Simulation summary

1. SiMe4 adsorbed on hydroxylated anatase TiO2(001), with 4.7 terminal OH per nm², molecular adsorbate, areal density 0.78 nm⁻²: r2SCAN+rVV10 (remark: not checked against measurements; the real surface's reconstruction is left out) E<sub>ad</sub> (negative values indicate attraction to the surface) -0.46 eV
2. the aqueous cleavage of the Si-H bond of Si(SiH3)(SnH3)(OH)-H (a cluster model of SiGeSn) by HF, 3 further explicit waters, etchant at 1 mol/L, associative path: ωB97M-V/C-PCM//B3LYP-D4 (remark: this method missed its lab check; the change with temperature is unreliable) log10 k (Eyring, per bond, k in s⁻¹, 80 °C, 1 M etchant) 0.4
3. transition state in the aqueous cleavage of the In-N bond of In(OH)2(H2O)-NH2 (a cluster model of InN) by water, 3 further explicit waters, in pure water, hydrolysis; at this point: In-N breaks: ωB97M-V/SMD//B3LYP-D4 Wiberg bond index of the In–N bond to the leaving group 0.10, intrinsic atomic orbital (IAO) charge on the In center 1.61 e, IAO charge on the leaving N -0.84 e
4. the reaction C2H6* → 2 CH3* on Ru(10-15): harmonic transition-state theory on rev-vdW-DF2 (remark: this method missed its lab check on barriers) log10(k<sub>1</sub>/s⁻¹), forward step, T = 200 °C -1.5, log10(k<sub>1</sub>/s⁻¹), forward step, T = 300 °C 1.0, log10(k<sub>1</sub>/s⁻¹), forward step, T = 400 °C 2.8, log10 k<sub>b</sub> (s⁻¹ per site, unit coverages) at 300 °C -4.8, log10 of the reactive uptake coefficient per gas-surface collision at T = 300 °C -9.6